| formula | space group | theory | polycrystalline transverse sound velocity [km/s] | Debye temperature derived from elastic moduli [K] |
|---|---|---|---|---|
| Al3In5O12 | Imm2 | GGA-PBEsol | 2.943 | 434.4 |